Simulation summary

MgCdS2 in Pna21, (100) surface, 7.1 Å film by r2SCAN => specific surface energy 0.51 J/m2
Pb5SSe3Te(100) slab in No. 107, 4.3 Å film by r2SCAN => E_vac − E_CBM 3.19 eV
CGaTi2 MAX phase in No. 194, Ir at the Ga position, 1 in 8 by SevenNet-l3i5 (machine-learned potential) => ΔE_sub 0.36 eV
Au2Zn4Zr3 in No. 12 by optB88-vdW => DOS near E_F (about ±0.2 eV) 0.653 states/eV per atom
manganese tungsten oxide in No. 63, neutral native Mn interstitial, 36-atom cell by PBEsol (remark: not the ground state; doubtful) => computed max. energy gap near E_F 0.339 eV
Cu7GaSi2 in No. 139, Al at the Ga position, 1 in 5 by r2SCAN => ΔE_sub -0.26 eV
post-perovskite CoF3Na(110) slab, 11.4 Å film by r2SCAN => ionization energy 5.12 eV
Li2SrSnSe4 in I-42m by HSE06 => V/N 25.6 Å³/atom
N6Nb2TiZr3 in No. 1 by PBEsol => DOS near E_F (about ±0.4 eV) 0.373 states/eV per atom
Ge3S2Se2Sn(11-20) slab in No. 160, 7.8 Å film by HSE06 => computed bandgap energy 1.28 eV
AuIn4PdSr2(010) slab in No. 38, 11.4 Å film by PBEsol => computed bandgap energy 0.00 eV
LaNiSb(11-20) slab in No. 194, 6.5 Å film by PBEsol => E_vac − E_CBM 3.58 eV